Computed values

Compound	Space group	Case	Method	Remark	IP [eV]
BiIn<sub>3</sub>S<sub>6</sub>	#11	(0 1 0) surface plane, film thickness 7.7 Å	HISS+SOC	-	7.0
MgSnBi2	I-42d	(110) surface, 14.2 Å film	PBEsol	-	4.4
TlSbF6	C2/m	(100) surface, 15.3 Å film	HSE06	-	9.3
ordered In<sub>0.5</sub>Ga<sub>0.5</sub>S	#11	(0 1 0) surface plane, film thickness 5.5 Å	PBEsol	-	5.1
HgZnSe2	I-42d	(110) surface, 8.3 Å film	PBEsol	-	5.5
KGeO<sub>6</sub>I	#149	(11-20) surface plane, film thickness 7.6 Å	LDA	-	6.8
K<sub>2</sub>TlCl<sub>3</sub>	#71	(0 0 1) surface plane, film thickness 6.7 Å	HISS	-	5.8
YHBrI	-	neutral point defect V<sub>Y</sub> in a sheet, 36 atoms/cell	r²SCAN+rVV10	doubtful	6.1
CsAlSe<sub>2</sub>	#15	(0 0 1) surface plane, film thickness 22.2 Å	LDA	-	5.3
Ag<sub>2</sub>PbBr<sub>4</sub>	#12	(1 1 0) surface plane, film thickness 12.7 Å	WC	-	6.3
Pt3NiO8	R-3m	sheet, 1 layer	HSE06	-	8.5
Cs<sub>2</sub>CaClI<sub>3</sub>	#71	(0 1 0) surface plane, film thickness 9.1 Å	r²SCAN+D3(BJ)	-	5.6
Cs<sub>2</sub>HgF<sub>4</sub>	#139	(0 0 1) surface plane, film thickness 14.2 Å	PBEsol	-	5.0
Mg2SSe	Pmmn	(010) surface, 5.3 Å film	LDA	-	5.4
MgPb<sub>3</sub>S<sub>4</sub>	#166	(11-20) surface plane, film thickness 10.1 Å	LDA	-	4.8
Mg2Cd3S3Se2	Imm2	(100) surface, 8.3 Å film	AM05	-	5.8
MgCdSeTe	#160	(11-20) surface plane, film thickness 6.6 Å	HSE06	-	6.1
Nb<sub>2</sub>Sn<sub>3</sub>S<sub>10</sub>	#12	two-dimensional crystal, layer count 2	rVV10	-	6.2
In<sub>3</sub>GaP<sub>2</sub>Sb<sub>2</sub>	#160	(11-20) surface plane, film thickness 8.6 Å	r²SCAN+D3(BJ)-ATM	-	5.1
KRhSe<sub>2</sub>	#164	(10-10) surface plane, film thickness 13.2 Å	TASK	-	3.5
TlO<sub>3</sub>Cl	#160	(11-20) surface plane, film thickness 6.0 Å	HSEsol	-	7.6
RbMgSbBr6	P312	(11-20) surface, 7.1 Å film	HSE06	-	7.6
BaGaSnH	#156	(11-20) surface plane, film thickness 9.0 Å	HISS+SOC	-	4.1
CsLiTiF<sub>6</sub>	#149	(11-20) surface plane, film thickness 5.3 Å	MS-B86bl	-	8.6